Computed values

r2SCAN+rVV10 predicts that a (101)-oriented surface of Hg2AuGaTe4 (I-42m, no. 121) (remark: perhaps lowered by a distortion) has a surface energy of 0.28 J/m².

r2SCAN+rVV10 gives a (0001)-oriented surface of K2CaY2Te5 (R3m, no. 160) (remark: may be polar) a surface energy of 0.54 J/m².